Calculated properties

PBEsol + Boltzmann transport with a constant relaxation time run on CuAu-type NbIr, r2SCAN lattice parameters and atomic positions (remark: the same calculation in r2SCAN missed its lab check on Hall coefficients for a constant mean free path; the lattice has imaginary phonons at 295 K in one or more functionals) finished: ordinary weak-field Hall coefficient at 295 K (negative if electron-like) (field along a) = 1.51 ×10⁻¹⁰ m³/C, ordinary weak-field Hall coefficient at 295 K (negative if electron-like) (field along c) = 0.970 ×10⁻¹⁰ m³/C, ordinary weak-field Hall coefficient at 295 K (negative if electron-like) (averaged over directions) = 1.33 ×10⁻¹⁰ m³/C
rev-vdW-DF2 run on the reaction SiH4* + Cl* → SiH3* + HCl* on Si-terminated CoSi2(111) (remark: this method missed its lab check; an adsorbed state has a lower form, perhaps behind a barrier; only an estimate, as no saddle converged) finished: activation barrier from the separately adsorbed reactants = 0.48 eV
HSE06 run on alpha-quartz SiO2 (space group P3221), P on O's site, charge +1, spin 1, about C1 symmetry, nucleus: Si with 3 O at 1.58 to 1.60 Å and 1 P at 2.21 Å, 2.21 Å from the atom with the most spin (remark: the ground state is unsure; the isotropic part lacks core polarization) finished: principal ²⁹Si hyperfine value (smallest in size) = -3.14 MHz, principal ²⁹Si hyperfine value (middle in size) = -3.48 MHz, principal ²⁹Si hyperfine value (largest in size) = -9.26 MHz
r²SCAN+rVV10 run on monoclinic (P21/c) Hf0.5Zr0.5O2 with Al on 3.12% of cation sites and F on 1.56% of anion sites, zero pressure, one Zr16Hf15AlO63F SQS finished: mean static permittivity (at fixed strain) = 18.2, lowest principal static permittivity (at fixed strain) = 15.0, middle principal static permittivity (at fixed strain) = 19.3, highest principal static permittivity (at fixed strain) = 20.4
r2SCAN run on a Si dangling bond (backed by three Si) near the interface of HfO2/SiO2 on Si(001) (model 2), 0.6 Å into the Si from interface 4, the lower (001) face of Si against SiO2 (remark: one site in one model; the same calculation in HSE06 failed its lab check) finished: transition level above valence band of Si (0/-1) = 0.57 eV
optB88-vdW//r²SCAN+rVV10 run on a-Al2O3 slab with 7.2 surface OH per nm², 3-hexyne adsorbed, 1.11 nm² surface unit cell (remark: not checked against measurements; includes a surface proton's move; one patch of a glass that a learned potential made; the slab has a lower form) finished: molecular adsorption energy (negative if bound) = -0.90 eV
LAK + Boltzmann transport with a constant mean free path run on LuPd3 (space group Pm-3m), r2SCAN structure (remark: the same calculation in r2SCAN missed its lab check) finished: ordinary weak-field Hall coefficient at 295 K (negative if electron-like) = 1.68 ×10⁻¹⁰ m³/C
HSE06 on r²SCAN geometries run on amorphous InGaZnO4 of low density (5.53 g/cm³), O atom (bonded to 1 In, 1 Ga and 1 Zn; 3.03 Å from the defect) at interstitial H (charge -1; as a hydroxyl; nearest metals Ga at 2.4 Å, In at 2.6 Å, In at 2.8 Å, Ga at 2.8 Å and In at 2.8 Å) (remark: such values missed their lab check; a learned potential made the glass; the structure isn't a minimum in HSE06; metals trap two of the electrons, and in HSE06 such forms are almost never as stable as charge +1; includes a lasting rearrangement of the glass) finished: quadrupole coupling C_Q of ¹⁷O = 5.59 MHz
LDA run on Zr-doped wurtzite AlN with Zr on 12.5% of cation sites and charge-compensating vacancies on 4.17% of cation sites, zero pressure, one Al40Zr6N48 SQS (remark: the same calculation in r2SCAN+rVV10 missed its lab check) finished: optical permittivity perpendicular to c = 5.04, optical permittivity along c = 5.27
harmonic transition-state theory on rev-vdW-DF2 run on NH(a) → H(a) + N(a) dissociation step on the Si/Ti-terminated Ti5Si3(0001) facet (remark: this method missed its lab check on barriers; the program warned about an electronic state) finished: log10 of the forward rate constant in s⁻¹ (200 °C) = 4.0, log10 of the forward rate constant in s⁻¹ (300 °C) = 5.5, log10 of the forward rate constant in s⁻¹ (400 °C) = 6.6, log10 of the backward rate constant in s⁻¹ (300 °C, per site at unit coverages) = -5.6
DD-r²SCAN run on beta-silicon nitride, aluminum replacing silicon, spin-polarized, total moment 1 μB at charge state 0 and 0 μB at charge state -1 finished: mass-weighted displacement ΔQ between the charge states (0/-1) = 1.16 amu^½ Å, largest displacement of an atom between the charge states (0/-1) = 0.10 Å
PBEsol run on a single Ru adatom on monolayer MoS2 under 1.5% of biaxial tension (remark: the same calculation in r2SCAN+rVV10 missed its lab check on barriers) finished: hopping diffusion barrier in the easiest direction = 0.972 eV
ωB97X-D3(BJ) run on gaseous ScCl, name: scandium monochloride (remark: a ground state's spin is unsure) finished: Hirshfeld charge on the Sc atom = 0.28 e, Hirshfeld charge on the Cl atom = -0.28 e
CCSD(T)//ωB97X-D3(BJ) run on gas-phase ion-pair formation e⁻ + GeH2(NMe2) → GeH2⁻ + NMe2⁺ + e⁻ (remark: not checked against measurements; a ground state's spin is unsure; the ion is taken intact, though it has a lower isomer) finished: thermochemical threshold energy at 0 K = 10.01 eV
optB88-vdW//r²SCAN+rVV10 run on bare W(110), reaction Ta(NtBu)(NMe2)3 → Ta(NtBu)(NMe2)2* + NMe2* (Ta(NtBu)(NMe2)3 = (tert-butylimido)tris(dimethylamido)tantalum) at a full inhibitor layer of aniline (bound by aniline → C6H6N* + ½ H2; 2.0 per nm²), less one molecule per cell,, 1.48 nm² cell (remark: not checked against measurements; an unconfirmed saddle) finished: transition-state energy (relative to the separated reactants) = -1.94 eV, activation barrier (from the adsorbed state) = 0.20 eV, shift of the transition-state energy by the inhibitor (inhibited less uninhibited surface, each at its best site) = 1.77 eV
HSE06 run on 4H-SiC (space group P63mc), As on Si's site next to interstitial C, 4H polytype, charge 0, spin 1/2, on the hexagonal site of Si, about Cs symmetry, nucleus: Si with 5 C at 1.85 to 2.16 Å, 2.16 Å from the atom with the most spin, mean of 2 alike finished: net spin on the atom (in its Voronoi cell) = 0.035 electrons, net s spin on the atom (in its PAW sphere) = 0.004 electrons, net p spin on the atom (in its PAW sphere) = 0.001 electrons, net d spin on the atom (in its PAW sphere) = 0.015 electrons
HSE06 run on diffusion of the pair of substitutional Ge and a vacancy on Si sites along the Σ5 (310)[001] symmetric tilt grain boundary in diamond-cubic Si, charge state 0 (remark: not checked against measurements; not relaxed in its magnetic state) finished: segregation energy from the same defect in bulk Si (negative if bound) = -1.82 eV
ωB97M-V/SMD//B3LYP-D4 with no outer waters run on aqueous [Ni(SO4)(OH)(H2O)4]⁻, octahedral, triplet, ligand bound by 1 sulfuryl O; ligand, in any protonation state: sulfate finished: Wiberg bond order from Ni to the ligand's sulfuryl O = 0.17, Wiberg bond order from Ni to hydroxide = 0.26, lowest Wiberg bond order from Ni to water = 0.13, highest Wiberg bond order from Ni to water = 0.16
r²SCAN-D4/SMD//B3LYP-D4 with no outer waters run on the aqueous conversion of [CuF(H2O)5]⁺ (octahedral, doublet) to [CuF(H2O)4]⁺ (square pyramidal, doublet), balanced by liquid water (remark: not checked against measurements) finished: standard Gibbs energy change at 25 °C = 2.1 kJ/mol
ωB97M-V/C-PCM//B3LYP-D4 run on the aqueous cleavage of the Si-Si bond of Si(OH)3-SiH3 (a cluster model of silicon) by OH⁻, 2 further explicit waters, etchant at 1 mol/L, associative path (remark: this method missed its lab check) finished: Gibbs energy of the product complex relative to the separated reactants (25 °C) = -128.1 kJ/mol
r²SCAN+rVV10 run on gaseous bis(dimethylamino)silane (SiH2(NMe2)2), N atom (bonded to 2 C and Si; one of 2 alike), gas phase, single molecule finished: bond length N-C = 1.45 Å, bond length N-Si = 1.71 Å
PBEsol on r²SCAN geometries run on tetragonal dimolybdenum nitride (space group I41/amd, tetragonal), Mn dissolved, chemical-potential range limited by precipitation of the pure elements or by vacancies forming spontaneously, without other compounds as competing phases (remark: not checked against measurements; the host's order may not be its lowest; the perfect host can distort, which makes this less sure; a lower, rearranged form of the interstitial may be missing; this route is in doubt) finished: equilibrium activation energy of diffusion as an interstitial, from its most stable site (Mo-rich) = 4.67 eV, equilibrium activation energy of diffusion as an interstitial, from its most stable site (N-rich) = 4.97 eV
HSE06 on r²SCAN geometries run on amorphous indium gallium zinc oxide with an atomic ratio of In:Ga:Zn = 1:1:2, Zn atom (with a share of the trapped electrons; neighbours O at 1.95, 2.05 and 2.16 Å; nearest metal Ga at 2.39 Å; 3.61 Å from the defect) at an O vacancy holding one H (charge -1; as H on metal; the missing O was bonded to 1 Ga and 2 Zn; nearest metals Zn at 1.6 Å, Zn at 1.9 Å, Ga at 2.0 Å, Zn at 2.9 Å and Ga at 3.3 Å) (remark: such values missed their lab check; a learned potential made the glass; it may ionize in a larger cell; metals trap two of the electrons, and in HSE06 such forms are almost never as stable as charge +1) finished: quadrupole coupling C_Q of ⁶⁷Zn = 25.7 MHz, field-gradient asymmetry η = 0.86
ωB97M-V//PBE0-D3(BJ) run on gas-phase reaction InCpMe2 → InCpMe + Me (remark: not checked against measurements) finished: bond dissociation enthalpy at 298 K = 253.5 kJ/mol, Gibbs energy of reaction at 298 K and 1 bar = 202 kJ/mol, Gibbs energy of reaction at 500 K and 1 bar = 167 kJ/mol, Gibbs energy of reaction at 700 K and 1 bar = 132 kJ/mol